First-principles data

Q: What does DFT-HSE06 give for C$_{14}$H$_{18}$O$_{7}$ (P2$_{1}$)?
A: The computed energy gap is 5.61 eV.